| Crystal | System | Method | Nearest-neighbour distance from the molecule's Al to surface Ru [Å] | Nearest-neighbour distance from the molecule's C to surface Ru [Å] | Maximum Al-C bond elongation upon adsorption [%] | net Bader charge of the adsorbed molecule [e] |
|---|---|---|---|---|---|---|
| bare Ru(0001) slab | triethylaluminium adsorbed, supercell area of 1.01 nm² | r2SCAN+rVV10 | 2.51 | 2.24 | 19 | 0.54 |